First-principles data

When a Mg interstitial defect (Mg_i) in hexagonal boron nitride is calculated with r2SCAN+rVV10 with HSE06 band edges (remark: a lower state may be missing; the carriers may be the host's own; an unsure finite-size correction; such peaks were too low in GaN), the photoluminescence peak energy for radiative recombination of a valence-band hole with the defect in charge state +1 is 2.43 eV.

We ran LAK on r2SCAN geometries on an O atom (bonded to 4 In at 2.06 to 2.57 Å) in amorphous In2O3 (defect-free, quenched sample 3) (remark: such values missed their lab check; a learned potential made the glass) and found that its ¹⁷O quadrupole coupling C_Q (eQV_zz/h) is 3.03 MHz.

When CH2C(O)CHCHCHCHCH(ads) → CH2C(O)CHCHCH(ads) + C2H2(ads) on Mo(110) is calculated with harmonic transition-state theory on optB88-vdW//rev-vdW-DF2 (remark: the same calculation in rev-vdW-DF2 missed its lab check on barriers), the lg(k_fwd/s⁻¹) at 200 °C is 4.4, the lg(k_fwd/s⁻¹) at 300 °C is 5.9, the lg(k_fwd/s⁻¹) at 400 °C is 7.0 and the log10 k_b (s⁻¹ per site, unit coverages) at 300 °C is -2.4.

When the aqueous half-reaction [CrO2F3(OH)]²⁻ + 3 H⁺ + 3 e⁻ ⇌ [CrF3(OH)2(H2O)]²⁻ is calculated with r2SCAN-D4/SMD//B3LYP-D4 with no outer waters (remark: the same calculation in ωB97M-V/SMD missed its lab check; the method's mean absolute error on like measurements is 0.26 V), the standard potential E° vs. SHE is 1.06 V.

We ran HSE06 on r2SCAN geometries on carbon (Fd-3m, no. 227) (in tension along [211], other stresses relaxed) (remark: the same calculation in r2SCAN missed its lab check) and found that its estimated ideal tensile strength σ_ideal at the r2SCAN peak-stress strain is 103.4 GPa.

When a wurtzite AlN (11-20) slab model (space group P63mc, 16 cation layers, no substrate) (bare) is calculated with r2SCAN+rVV10 (remark: not checked against measurements; the k-mesh can miss a band edge), the electron affinity measured from the bulk E_C to the mean of the two surface vacuum levels is 1.31 eV.

We ran rev-vdW-DF2 on Co(PF3)4 adsorbed on Si-terminated CoSi2(111) (remark: the surface itself rearranges) and found that its d(Co_ads–Si_surf), shortest is 2.61 Å, its longest Co–P bond in the adsorbed species is 2.10 Å and its longest F–P bond in the adsorbed species is 1.59 Å.

We ran RPBE//r2SCAN+rVV10 on the removal of one surface atom as GeF4(g) on initially bare Si0.5Ge0.5(100), with buckled dimers (p(2×2)), after adsorbing 6.5 HF per nm² (1.23 nm² cell) (remark: not checked against measurements; a rebuilt layer, which a real surface needn't reach; an upper bound; one random arrangement of the alloy) and found that its lowest removal energy found among the sites, with any ligands supplied by the surface is 5.28 eV.